Simulation summary

* monoclinic AuBiO2 in P21/m, neutral vacancy on the oxygen sublattice, in the oxygen-rich limit: r²SCAN formation energy 2.42 eV
* tetragonal Bi3O2Se3 in I4/mmm, interstitial manganese: the study of a defect (r²SCAN+rVV10, against HSE06's band edges) defect formation energy (DFE) with EF at the center of the band gap, under defect-favoring growth conditions 2.70 eV, formation energy of the interstitial with the Fermi level at midgap, referenced to the pure element -0.25 eV
* tetragonal Bi4GaIn3 in I-42m: r²SCAN+rVV10 calculated density 7.18 g/cm³, E_hull (compound itself excluded from the hull) 6 meV/atom, cohesive energy 2.67 eV atom⁻¹, electronic DOS g(EF) 0.03 per eV per atom
* rhombohedral AsBi3Te6 in R3m: r²SCAN+rVV10 formation energy from the elements -0.18 eV atom⁻¹
* Sc5Ru4Au in P4/mmm: GGA-PBEsol formation energy from the elements -0.61 eV atom⁻¹
* triclinic Ga3In28O48Sb in P-1, (111) face: r²SCAN surface formation energy 0.96 J/m2
* orthorhombic K2SnTe2 in Cmc21, (010) face: HSE06, as a correction to r²SCAN+rVV10 HSE06 ionization potential 4.18 eV, depth of the HSE06 conduction band edge below the vacuum level at the most stable surface 2.45 eV
* B27 SiTi, dilute Cu solute: r²SCAN enthalpy of dissolution per Cu atom 0.72 eV, E_sol(Cu) at the solubility limit 0.84 eV, relaxation volume of the Cu solute 1.2 Å³, heat of solution at saturation minus that from the element 0.12 eV
* SmPtSn in Pnma, neutral Sn vacancy, Sn-rich: r²SCAN formation energy 2.65 eV
* monoclinic GeIn2N4Zn in Pc: HSE calculated minimum direct band gap 1.65 eV, calculated band gap in the presence of spin-orbit coupling 1.65 eV
* Ca8Zn7SnO16 in Cm, (10-1) surface: r²SCAN surface formation energy 0.84 J/m2
* trigonal GaLaO6Te in P-31c: evGW0 calculated electronic band gap 6.33 eV
* tetragonal BiCa5Ge2 in I4/mcm: r²SCAN+rVV10 calculated electronic band gap 0.00 eV
* monoclinic Br24Cs16Hg7I8Sn in Cm: HSEsol formation energy from the elements -1.35 eV atom⁻¹
* tetragonal C2Th in I4/mmm, (100) face: r²SCAN+rVV10 electron work function 2.26 eV [measured: C2Th (C2/c): work function = 3.5 eV (Richardson constant about 550 A/cm2K2)]
* hexagonal GdInRh in P-62m, (11-21) face: RPBE hydrogen adsorption energy calculated with the RPBE functional -0.32 eV, RPBE Ead(CH3) 0.72 eV, relative adsorption energy Ead(H) − Ead(CH3) at the RPBE level -1.05 eV